First-principles data

Within r2SCAN ΔSCF on r2SCAN+rVV10 geometries, an O atom (bonded to C, and to Al of the surface) of intact adsorbed acetic acid on bare, unpassivated (10-10) AlN (coverage 1.08 per nm²) (remark: not checked against measurements; at best metastable, as a reacted form is lower) is found to have an O 1s binding energy shift relative to O bonded to C in gas-phase AcOH of -2.93 eV, an O 1s binding-energy shift excluding final-state relaxation, relative to O bound to C in gaseous AcOH of -1.02 eV and a final-state term of ΔBE(O 1s) vs. gas-phase AcOH (reference O bonded to C) of -1.91 eV. Within PBEsol ΔSCF on r2SCAN+rVV10 geometries, an O atom (in CH3OS; bonded to S, and to Mo of the surface) of reacted MeSO3H (split into CH3OS (on Mo), O (on Mo) and OH (on Mo)) on clean (110) surface of molybdenum (coverage 0.89 per nm²) (remark: not checked against measurements; other products may be lower) is found to have a core-level O 1s binding-energy shift (relative to O bonded to S in gaseous MeSO3H, after adding the adsorbate-free surface's work function) of -3.07 eV.